First-principles data

Within HISS, near-interfacial V_O defect with one H atom added, a-SiO2 on a-InGaZnO4, model #2 (6.6 Å into the amorphous InGaZnO4 from interface 1) (remark: one site in one model; the passivant doesn't stay bonded at the defect; not checked against measurements) is found to have a binding energy (positive if bound) relative to a free H atom (charge +1 before and after) of 3.88 eV.

Within HISS, a Si dangling bond (backed by two Si and one O) with added H near the interface of HfO2/SiO2 on Si(001) (0.6 Å into the Si from interface 1, the upper (001) face of Si against SiO2) (remark: one site in one model; a lower structure may be missing; the same calculation in HSE06 missed its lab check) is found to have a binding energy (positive if bound) relative to a free H atom (charge 0 before and after) of 3.60 eV, a binding energy (positive if bound) relative to a free H atom (Fermi level at the VBM of Si) of 3.10 eV, a binding energy (positive if bound) relative to a free H atom (Fermi level at mid-gap of Si) of 3.60 eV and a binding energy (positive if bound) relative to a free H atom (Fermi level at the CBM of Si) of 3.60 eV.

a carbon dangling bond (three silicon neighbors) with added hydrogen near the interface between SiO2 and the polar faces of 4H-SiC (model 2) (1.0 Å into the 4H-SiC from interface 2, the C face, (000-1), of 4H-SiC against SiO2) was studied in HSE06 hybrid DFT (remark: one site in one model; a lower structure may be missing; this method missed its lab check), where its binding energy (positive if bound) relative to a free H atom (charge 0 before and after) equals 4.37 eV, its binding energy (positive if bound) relative to a free H atom (Fermi level at the VBM of 4H-SiC) equals 4.37 eV, its binding energy (positive if bound) relative to a free H atom (Fermi level at mid-gap of 4H-SiC) equals 4.37 eV and its binding energy (positive if bound) relative to a free H atom (Fermi level at the CBM of 4H-SiC) equals 2.82 eV.

Within r2SCAN meta-GGA, V_O + H near the HfO2/Si(001) interface (0.3 Å into the amorphous HfO2 from interface 1, the upper (001) face of Si against HfO2) (remark: one site in one model; the defect moves or rebonds away from this site; a nearby site is lower; the passivant doesn't stay bonded at the defect; includes a wider rearrangement of the stack; not checked against measurements) is found to have a binding energy (positive if bound) relative to a free H atom (Fermi level at the VBM of Si) of 4.31 eV and a binding energy (positive if bound) relative to a free H atom (Fermi level at mid-gap of Si) of 3.17 eV.

V_N + H near the Si3N4/Si(001) interface (0.1 Å into the Si from interface 1) was studied in r2SCAN meta-GGA (remark: one site in one model; includes a wider rearrangement of the stack; not checked against measurements), where its binding energy (positive if bound) relative to a free H atom (charge +1 before and after) equals 3.07 eV, its binding energy (positive if bound) relative to a free H atom (charge 0 before and after) equals 3.48 eV, its binding energy (positive if bound) relative to a free H atom (Fermi level at the VBM of Si) equals 3.38 eV, its binding energy (positive if bound) relative to a free H atom (Fermi level at mid-gap of Si) equals 3.48 eV and its binding energy (positive if bound) relative to a free H atom (Fermi level at the CBM of Si) equals 3.28 eV.

O vacancy with added H near the amorphous Al2O3/amorphous InGa3Zn2O8 interface (2.6 Å into the amorphous InGa3Zn2O8 from interface 1) was studied in r2SCAN meta-GGA (remark: one site in one model; the passivant doesn't stay bonded at the defect; not checked against measurements), where its binding energy (positive if bound) relative to a free H atom (charge +1 before and after) equals 3.17 eV.

O vacancy with added H near the amorphous Al2O3/amorphous InGaZnO4 interface (2.4 Å into the amorphous InGaZnO4 from interface 1) was studied in r2SCAN meta-GGA (remark: one site in one model; not checked against measurements), where its binding energy (positive if bound) relative to a free H atom (charge +1 before and after) equals 3.50 eV.

Within r2SCAN meta-GGA, In vacancy with added H near the amorphous Al2O3/amorphous In3GaZn2O8 interface (2.3 Å into the amorphous In3GaZn2O8 from interface 1) (remark: one site in one model; the defect moves or rebonds away from this site; the passivant doesn't stay bonded at the defect; not checked against measurements) is found to have a binding energy (positive if bound) relative to a free H atom (charge +1 before and after) of 4.82 eV.

the H-decorated N_O defect in the near-interface region of a-Al2O3 on bixbyite In2O3(001) (7.2 Å into the bixbyite In2O3 from interface 1) was studied in HSE06 hybrid DFT (remark: one site in one model; includes a wider rearrangement of the stack; the passivant doesn't stay bonded at the defect; an unsure charge correction; not checked against measurements), where its binding energy (positive if bound) relative to a free H atom (Fermi level at the VBM of bixbyite In2O3) equals 5.05 eV.

aluminum substituting for gallium together with added hydrogen near the amorphous HfO2/amorphous InGa3Zn2O8 interface (1.1 Å into the amorphous InGa3Zn2O8 from interface 1) was studied in HSE06 hybrid DFT (remark: one site in one model; not checked against measurements), where its binding energy (positive if bound) relative to a free H atom (Fermi level at the VBM of amorphous InGa3Zn2O8) equals 5.85 eV, its binding energy (positive if bound) relative to a free H atom (Fermi level at mid-gap of amorphous InGa3Zn2O8) equals 4.42 eV and its binding energy (positive if bound) relative to a free H atom (Fermi level at the CBM of amorphous InGa3Zn2O8) equals 2.99 eV.

Within HISS, In vacancy with added H near the amorphous HfO2/amorphous In3GaZn2O8 interface (3.2 Å into the amorphous In3GaZn2O8 from interface 1) (remark: one site in one model; not checked against measurements) is found to have a binding energy (positive if bound) relative to a free H atom (charge -1 before and after) of 4.03 eV, a binding energy (positive if bound) relative to a free H atom (charge -2 before and after) of 5.37 eV and a binding energy (positive if bound) relative to a free H atom (Fermi level at the CBM of amorphous In3GaZn2O8) of 3.89 eV.

Within HSE06+D3(BJ), a Se vacancy with added H near the interface of amorphous HfO2 on monolayer WSe2 (1.6 Å into the monolayer WSe2 from interface 1) (remark: one site in one model; the passivant doesn't stay bonded at the defect; its depth differs with its charge; not checked against measurements) is found to have a binding energy (positive if bound) relative to a free H atom (Fermi level at the VBM of monolayer WSe2) of 3.29 eV.

DB_Ge (Ge2O back-bond configuration) with added H near the Al2O3/Ge(001) interface (0.2 Å into the Ge from interface 2, the lower (001) face of Ge against Al2O3) was studied in r2SCAN meta-GGA (remark: one site in one model; a lower structure may be missing; not checked against measurements), where its binding energy (positive if bound) relative to a free H atom (charge 0 before and after) equals 2.91 eV, its binding energy (positive if bound) relative to a free H atom (Fermi level at the VBM of Ge) equals 2.85 eV, its binding energy (positive if bound) relative to a free H atom (Fermi level at mid-gap of Ge) equals 2.72 eV and its binding energy (positive if bound) relative to a free H atom (Fermi level at the CBM of Ge) equals 2.58 eV.

O vacancy with added H near the amorphous HfO2/amorphous InGaZnO4 interface (1.1 Å into the amorphous HfO2 from interface 1) was studied in HSE06 hybrid DFT (remark: one site in one model; includes a wider rearrangement of the stack; not checked against measurements), where its binding energy (positive if bound) relative to a free H atom (charge +1 before and after) equals 4.23 eV.

Within HSE06 hybrid DFT, an O vacancy with added H near the interface of Al2O3 on GaN(0001) (0.8 Å into the amorphous Al2O3 from interface 1, the Ga face, (0001), of GaN against Al2O3) (remark: one site in one model; a lower structure may be missing; the passivant doesn't stay bonded at the defect; includes a wider rearrangement of the stack; its depth differs with its charge; not checked against measurements) is found to have a binding energy (positive if bound) relative to a free H atom (Fermi level at the VBM of GaN) of 4.25 eV.

an O vacancy with added H near the interface of amorphous Al2O3 on β-Ga2O3(-201) (1.1 Å into the β-Ga2O3 from interface 1) was studied in r2SCAN meta-GGA (remark: one site in one model; not checked against measurements), where its binding energy (positive if bound) relative to a free H atom (charge +1 before and after) equals 3.59 eV, its binding energy (positive if bound) relative to a free H atom (Fermi level at mid-gap of β-Ga2O3) equals 3.23 eV and its binding energy (positive if bound) relative to a free H atom (Fermi level at the CBM of β-Ga2O3) equals 1.72 eV.

Within r2SCAN meta-GGA, O vacancy with added H near the amorphous Al2O3/amorphous InGaZn4O7 interface (1.0 Å into the amorphous InGaZn4O7 from interface 1) (remark: one site in one model; a lower structure may be missing; the passivant doesn't stay bonded at the defect; includes a wider rearrangement of the stack; its depth differs with its charge; not checked against measurements) is found to have a binding energy (positive if bound) relative to a free H atom (Fermi level at the VBM of amorphous InGaZn4O7) of 3.82 eV, a binding energy (positive if bound) relative to a free H atom (Fermi level at mid-gap of amorphous InGaZn4O7) of 3.16 eV and a binding energy (positive if bound) relative to a free H atom (Fermi level at the CBM of amorphous InGaZn4O7) of 2.50 eV.

Within r2SCAN meta-GGA, a dangling bond on twofold Si-coordinated N with H added near the Si2N2O/Si(001) interface (0.4 Å into the amorphous Si2N2O from interface 1) (remark: one site in one model; a lower structure may be missing; not checked against measurements) is found to have a binding energy (positive if bound) relative to a free H atom (charge +1 before and after) of 2.05 eV and a binding energy (positive if bound) relative to a free H atom (Fermi level at the VBM of Si) of 2.70 eV.

an O dangling bond (backed by one Si) with added H near the interface of SiO2 on Si0.75Ge0.25(001) strained to Si (5.4 Å into the amorphous SiO2 from interface 1) was studied in HISS (remark: one site in one model; a lower structure may be missing; the same calculation in HSE06 missed its lab check), where its binding energy (positive if bound) relative to a free H atom (Fermi level at the VBM of Si0.75Ge0.25) equals 5.31 eV, its binding energy (positive if bound) relative to a free H atom (Fermi level at mid-gap of Si0.75Ge0.25) equals 4.73 eV and its binding energy (positive if bound) relative to a free H atom (Fermi level at the CBM of Si0.75Ge0.25) equals 4.14 eV.

Within r2SCAN meta-GGA, O vacancy with added H near the amorphous HfO2/amorphous InGaZn4O7 interface (1.8 Å into the amorphous InGaZn4O7 from interface 1) (remark: one site in one model; a lower structure may be missing; the passivant doesn't stay bonded at the defect; not checked against measurements) is found to have a binding energy (positive if bound) relative to a free H atom (Fermi level at the VBM of amorphous InGaZn4O7) of 4.28 eV, a binding energy (positive if bound) relative to a free H atom (Fermi level at mid-gap of amorphous InGaZn4O7) of 3.62 eV and a binding energy (positive if bound) relative to a free H atom (Fermi level at the CBM of amorphous InGaZn4O7) of 2.96 eV.

Within HSE06 hybrid DFT, a Si dangling bond (backed by three O) with added H near the interface of SiO2 on Si(001) (model 4) (3.3 Å into the amorphous SiO2 from interface 1) (remark: one site in one model; a lower structure may be missing; this method missed its lab check) is found to have a binding energy (positive if bound) relative to a free H atom (charge 0 before and after) of 4.23 eV and a binding energy (positive if bound) relative to a free H atom (Fermi level at the CBM of Si) of 4.23 eV.

Within r2SCAN meta-GGA, O on As's site with added H near the interface of Al2O3 on As-terminated In0.5Ga0.5As(001) (4.4 Å into the In0.5Ga0.5As from interface 1, the upper As-terminated (001) face of In0.5Ga0.5As against Al2O3) (remark: one site in one model; not checked against measurements) is found to have a binding energy (positive if bound) relative to a free H atom (charge +1 before and after) of 2.45 eV, a binding energy (positive if bound) relative to a free H atom (charge 0 before and after) of 2.98 eV, a binding energy (positive if bound) relative to a free H atom (Fermi level at the VBM of In0.5Ga0.5As) of 2.56 eV, a binding energy (positive if bound) relative to a free H atom (Fermi level at mid-gap of In0.5Ga0.5As) of 2.66 eV and a binding energy (positive if bound) relative to a free H atom (Fermi level at the CBM of In0.5Ga0.5As) of 2.75 eV.

Within r2SCAN meta-GGA, an O vacancy with added H near the interface of orthorhombic Hf0.5Zr0.5O2(100) on amorphous SiO2 (0.3 Å into the orthorhombic Hf0.5Zr0.5O2 from interface 1) (remark: one site in one model; not checked against measurements) is found to have a binding energy (positive if bound) relative to a free H atom (charge +1 before and after) of 3.61 eV and a binding energy (positive if bound) relative to a free H atom (charge 0 before and after) of 1.72 eV.

Within HSE06 hybrid DFT, O vacancy with added H near the amorphous Al2O3/amorphous SiO2 interface (1.2 Å into the amorphous Al2O3 from interface 1) (remark: one site in one model; a nearby site is lower; a lower state of another sort isn't counted; includes a wider rearrangement of the stack; a lower structure may be missing; the passivant doesn't stay bonded at the defect; its depth differs with its charge; not checked against measurements) is found to have a binding energy (positive if bound) relative to a free H atom (charge +2 before and after) of 0.61 eV.

an O dangling bond (backed by three Hf) with added H near the interface of amorphous HfO2 on monolayer MoS2 (2.0 Å into the amorphous HfO2 from interface 1) was studied in HSE06+D3(BJ) (remark: one site in one model; the carrier is trapped on other atoms nearby; a lower structure may be missing; not checked against measurements), where its binding energy (positive if bound) relative to a free H atom (charge 0 before and after) equals 4.75 eV and its binding energy (positive if bound) relative to a free H atom (Fermi level at the VBM of monolayer MoS2) equals 4.75 eV.

DB_Si (Si2O back-bond configuration) with added H near the Al2O3/Si(001) interface (0.6 Å into the Si from interface 1, the upper (001) face of Si against Al2O3) was studied in HSE06 hybrid DFT (remark: one site in one model; a lower structure may be missing; this method missed its lab check), where its binding energy (positive if bound) relative to a free H atom (charge 0 before and after) equals 3.43 eV, its binding energy (positive if bound) relative to a free H atom (Fermi level at the VBM of Si) equals 2.85 eV, its binding energy (positive if bound) relative to a free H atom (Fermi level at mid-gap of Si) equals 3.41 eV and its binding energy (positive if bound) relative to a free H atom (Fermi level at the CBM of Si) equals 3.24 eV.

a Ga dangling bond (backed by two As and one O) with added H near the interface of Al2O3 on Ga-terminated GaAs(001) (0.7 Å into the GaAs from interface 1, the upper cation-terminated (001) face of GaAs against Al2O3) was studied in HSE06 hybrid DFT (remark: one site in one model; a lower structure may be missing; not checked against measurements), where its binding energy (positive if bound) relative to a free H atom (charge 0 before and after) equals 3.13 eV, its binding energy (positive if bound) relative to a free H atom (Fermi level at the VBM of GaAs) equals 1.98 eV, its binding energy (positive if bound) relative to a free H atom (Fermi level at mid-gap of GaAs) equals 2.61 eV and its binding energy (positive if bound) relative to a free H atom (Fermi level at the CBM of GaAs) equals 3.00 eV.

a Ge dangling bond (Ge_3≡Ge•) with added H near the HfO2/Ge(001) interface (0.6 Å into the Ge from interface 2, the lower (001) face of Ge against HfO2) was studied in HSE06 hybrid DFT (remark: one site in one model; a lower structure may be missing; not checked against measurements), where its binding energy (positive if bound) relative to a free H atom (charge 0 before and after) equals 3.11 eV, its binding energy (positive if bound) relative to a free H atom (Fermi level at the VBM of Ge) equals 3.07 eV, its binding energy (positive if bound) relative to a free H atom (Fermi level at mid-gap of Ge) equals 2.74 eV and its binding energy (positive if bound) relative to a free H atom (Fermi level at the CBM of Ge) equals 2.40 eV.

an N dangling bond (backed by two Si and one Ga) with added H near the interface of Si3N4 on the polar faces of GaN (1.4 Å into the amorphous Si3N4 from interface 1, the Ga face, (0001), of GaN against Si3N4) was studied in r2SCAN meta-GGA (remark: one site in one model; a lower structure may be missing; not checked against measurements), where its binding energy (positive if bound) relative to a free H atom (Fermi level at the VBM of GaN) equals 4.99 eV, its binding energy (positive if bound) relative to a free H atom (Fermi level at mid-gap of GaN) equals 3.81 eV and its binding energy (positive if bound) relative to a free H atom (Fermi level at the CBM of GaN) equals 2.62 eV.

a dangling bond on twofold Al-coordinated O with H added near the interface between amorphous Al2O3 and a MoS2 monolayer (2.0 Å into the amorphous Al2O3 from interface 2) was studied in HSE06+D3(BJ) (remark: one site in one model; a lower structure may be missing; a lower state of another sort isn't counted; not checked against measurements), where its binding energy (positive if bound) relative to a free H atom (charge 0 before and after) equals 5.21 eV, its binding energy (positive if bound) relative to a free H atom (Fermi level at mid-gap of monolayer MoS2) equals 4.71 eV and its binding energy (positive if bound) relative to a free H atom (Fermi level at the CBM of monolayer MoS2) equals 3.65 eV.